r2SCAN gives Bi substituting for Te (site 1 of 2) in NbW3Se6Te2 (P3m1) (1 in 6) (remark: doubtful: it includes the strain energy of another functional's geometry) a substitution energy of 1.68 eV.
r2SCAN gives a substitutional germanium impurity at the nitrogen site in AgNCO (P2_1/m) (site fraction 1/8) (remark: doubtful: it includes the strain energy of another functional's geometry) a substitution energy of 2.34 eV.
PBEsol gives a substitutional silicon impurity at the tin site in ZrPt6Sn (P4/mmm) (site fraction 1/4) a substitution energy of 0.30 eV.
PET-OMAD-S (machine-learned potential) predicts that a substitutional sulfur impurity at the arsenic site (site 3 of 4) in In3Al3N2As4 (P3m1) (site fraction 1/12) has a substitution energy of -1.16 eV.
LDA gives a substitutional selenium impurity at the tellurium site in Sr2TeI2 (P-3m1) (site fraction 1/7) (remark: doubtful: it includes the strain energy of another functional's geometry) a substitution energy of -0.70 eV.
PBEsol predicts that a substitutional zirconium impurity at the strontium site in SrCa7 (Fm-3m) (site fraction 1/4) has a substitution energy of 1.66 eV.
r²SCAN+SOC gives Ru substituting for Ta in L12 TaRh3 (Pm-3m) (1 in 8) a substitution energy of 3.44 eV.
HSE06 predicts that a substitutional bromine impurity at the sulfur site (site 4 of 6) in TlSbP2S6 (P2_1) (site fraction 1/24) (remark: doubtful: it includes the strain energy of another functional's geometry) has a substitution energy of 1.19 eV.